formula & method & acceptor level E_A [eV] \\
\hline
SnO2, doped with 10^17 cm⁻³ N, grown at 900 °C with anion share 1 & VASP (PBEsol) & 1.06 \\